DFT results

We ran PET-OMAD-S (machine-learned potential) on Va_Ti^0 in Ir3TiCa2 (P6_3/mmc) (36-site supercell, all Δμ = 0 relative to the elemental phases) and found that its defect formation energy is 3.42 eV.